When the gas-phase encounter complex of WCl5 and SiH3OH leading to W(OSiH3)Cl4 and HCl (doublet; second reactant: a molecular model of a lone silanol, in its smallest model; surface modeled: silica) is calculated with r2SCAN-D4//ωB97X-D3(BJ) (remark: not checked against measurements; strong spin-orbit coupling is left out), the enthalpy minus the summed enthalpies of the isolated reactants, all at 298 K is -65.0 kJ/mol.
We ran r2SCAN-D4//ωB97X-D3(BJ) on the reactant complex of the gas-phase protolysis Ru(MeCp)2 + HCOOH → Ru(HCOO)(MeCp) + MeCpH (singlet; MeCpH: 1-methylcyclopentadiene) (remark: not checked against measurements) and found that its enthalpy minus the summed enthalpies of the isolated reactants, all at 298 K is -32.3 kJ/mol.
When the product complex of the gas-phase abstraction Pt(CH3)2(cod) + O → Pt(CH2)(CH3)(cod) + OH (triplet; cod: 1,5-cyclooctadiene) is calculated with ωB97M-V//ωB97X-D3(BJ) (remark: not checked against measurements), the enthalpy minus the summed enthalpies of the isolated reactants, all at 298 K is -92.1 kJ/mol.
We ran ωB97M-V//ωB97X-D3(BJ) on the product-side complex on the gas-phase ligand-exchange pathway from ZrH3F + SiH4 to ZrH4 + SiH3F (singlet state) (remark: not checked against measurements) and found that its enthalpy minus the summed enthalpies of the isolated reactants, all at 298 K is 63.9 kJ/mol.
We ran ωB97M-V//ωB97X-D3(BJ) on the exit-channel complex of the gas-phase silylation Zr(N(CH3)2)4 + SiH4 ⟶ Zr(N(CH3)2)3(SiH3) + HN(CH3)2 (singlet state) (remark: not checked against measurements) and found that its enthalpy minus the summed enthalpies of the isolated reactants, all at 298 K is 14.4 kJ/mol.
We ran PBE0-D3(BJ)//ωB97X-D3(BJ) on the reactant complex of the gas-phase abstraction Sc(Me-amd)Cp2 + OH → Sc(CH3NC(CH2)NCH3)Cp2 + H2O (doublet; Me-amd: N,N'-dimethylacetamidinate) (remark: not checked against measurements) and found that its enthalpy minus the summed enthalpies of the isolated reactants, all at 298 K is -30.1 kJ/mol.
We ran PW6B95-D3(BJ)//ωB97X-D3(BJ) on the initial complex of NiHCl with SiH4 on the gas-phase ligand-exchange pathway to NiH2 + SiH3Cl (triplet electronic state) (remark: not checked against measurements) and found that its enthalpy minus the summed enthalpies of the isolated reactants, all at 298 K is -33.1 kJ/mol.
When the product-side complex on the gas-phase ligand-exchange pathway from AlH2Cl + SiH4 to AlH3 + SiH3Cl (singlet state) is calculated with PBE0-D3(BJ)//ωB97X-D3(BJ) (remark: not checked against measurements), the enthalpy minus the summed enthalpies of the isolated reactants, all at 298 K is 40.2 kJ/mol.
We ran PBE0-D3(BJ)//ωB97X-D3(BJ) on the reactant complex of the gas-phase insertion SiH(N(CH3)2)3 + SiCl2 → CH3N(CH3)Si(N(CH3)2)(SiHCl2)N(CH3)CH3 (singlet state) (remark: not checked against measurements) and found that its enthalpy minus the summed enthalpies of the isolated reactants, all at 298 K is -89.9 kJ/mol.
We ran PBE0-D3(BJ)//ωB97X-D3(BJ) on an intermediate of the gas-phase reaction Mo(N(CH3)2)4 + Si(NH2)4 → Mo(N(CH3)2)3(NH2) + Si(NH2)3(N(CH3)2) (singlet, with both the old and the new bonds; second reactant: a molecular model of an amino group; surface modeled: silicon nitride) (remark: not checked against measurements; spin-contaminated) and found that its enthalpy minus the summed enthalpies of the isolated reactants, all at 298 K is 9.2 kJ/mol.
We ran PW6B95-D3(BJ)//ωB97X-D3(BJ) on an intermediate of the gas-phase oxygen transfer Ru(CO)3 + N2O → RuO(CO)3 + N2 (singlet, in which the incoming O or N is bound to a CO's carbon, off the path) (remark: not checked against measurements) and found that its enthalpy minus the summed enthalpies of the isolated reactants, all at 298 K is -347.5 kJ/mol.
When the reactant complex of the gas-phase protolysis Ta((CH3)3CN)(N(CH3)2)3 + CH3OH → Ta((CH3)3CN)(N(CH3)2)2(CH3O) + HN(CH3)2 (singlet state) is calculated with ωB97M-V//ωB97X-D3(BJ) (remark: not checked against measurements), the enthalpy minus the summed enthalpies of the isolated reactants, all at 298 K is -28.1 kJ/mol.
When the reactant complex of the gas-phase protolysis Ta(OH)Br4 + H2O → Ta(OH)2Br3 + HBr (singlet) is calculated with ωB97M-V//ωB97X-D3(BJ) (remark: not checked against measurements), the enthalpy minus the summed enthalpies of the isolated reactants, all at 298 K is -80.6 kJ/mol.
When the pre-reactive complex for gas-phase oxygen atom transfer, RuH2(PF3)3 + N2O -> RuH2(O)(PF3)3 + N2 (singlet state) is calculated with ωB97M-V//ωB97X-D3(BJ) (remark: not checked against measurements), the enthalpy minus the summed enthalpies of the isolated reactants, all at 298 K is -74.1 kJ/mol.
We ran r2SCAN-D4//ωB97X-D3(BJ) on the product adduct of the vapor-phase abstraction step VCl4 + SiCl3 → VCl3 + SiCl4 (triplet electronic state) (remark: not checked against measurements) and found that its enthalpy minus the summed enthalpies of the isolated reactants, all at 298 K is -164.8 kJ/mol.
When the reactant complex of the gas-phase protolysis Si(CH3)3(N(CH3)2) + CH3C(O)OH → Si(CH3)2(N(CH3)2)(OC(CH3)(O)) + CH4 (singlet state) is calculated with PBE0-D3(BJ)//ωB97X-D3(BJ) (remark: not checked against measurements), the enthalpy minus the summed enthalpies of the isolated reactants, all at 298 K is -47.2 kJ/mol.
When the pre-reaction complex of the gas-phase protonolysis MoO2I2 + HN(CH3)2 → MoO2(N(CH3)2)I + HI (singlet state) is calculated with PBE0-D3(BJ)//ωB97X-D3(BJ) (remark: not checked against measurements), the enthalpy minus the summed enthalpies of the isolated reactants, all at 298 K is -81.9 kJ/mol.
We ran PBE0-D3(BJ)//ωB97X-D3(BJ) on the reactant complex of the gas-phase protolysis Sc(acac)3 + CH3OH → Sc(CH3O)(acac)2 + Hacac (singlet; Hacac: acetylacetone (enol), acac: acetylacetonate) (remark: not checked against measurements) and found that its enthalpy minus the summed enthalpies of the isolated reactants, all at 298 K is -36.3 kJ/mol.
When the complex formed between SnCl2 and CH3 prior to the gas-phase abstraction yielding SnCl and CH3Cl (spin-1/2 state) is calculated with r2SCAN-D4//ωB97X-D3(BJ) (remark: not checked against measurements), the enthalpy minus the summed enthalpies of the isolated reactants, all at 298 K is -88.5 kJ/mol.
We ran PW6B95-D3(BJ)//ωB97X-D3(BJ) on the product complex of the gas-phase protolysis Ti(N(CH3)2)4 + CH3CH(CH3)OH → Ti(CH3CH(CH3)O)(N(CH3)2)3 + HN(CH3)2 (singlet state) (remark: not checked against measurements) and found that its enthalpy minus the summed enthalpies of the isolated reactants, all at 298 K is -104.6 kJ/mol.
When the product complex of the gas-phase ligand exchange Ta(CH3)2F3 + Al(CH3)3 → Ta(CH3)3F2 + Al(CH3)2F (singlet) is calculated with PBE0-D3(BJ)//ωB97X-D3(BJ) (remark: not checked against measurements), the enthalpy minus the summed enthalpies of the isolated reactants, all at 298 K is -107.1 kJ/mol.
When the initial complex of SnHCl3 with BH3 on the gas-phase ligand-exchange pathway to SnH2Cl2 + BH2Cl (singlet state) is calculated with r2SCAN-D4//ωB97X-D3(BJ) (remark: not checked against measurements), the enthalpy minus the summed enthalpies of the isolated reactants, all at 298 K is -63.3 kJ/mol.
When the product complex of the gas-phase ligand exchange WO(CH3)2F2 + Al(CH3)3 → WO(CH3)3F + Al(CH3)2F (singlet) is calculated with ωB97M-V//ωB97X-D3(BJ) (ωB97X-V for some structures) (remark: not checked against measurements), the enthalpy minus the summed enthalpies of the isolated reactants, all at 298 K is -172.8 kJ/mol.
When the reactant complex (RC) of the protolysis WCl5(g) + PH3(g) → W(PH2)Cl4(g) + HCl(g) (spin-1/2 state) is calculated with PW6B95-D3(BJ)//ωB97X-D3(BJ) (remark: not checked against measurements; strong spin-orbit coupling is left out), the enthalpy minus the summed enthalpies of the isolated reactants, all at 298 K is -71.6 kJ/mol.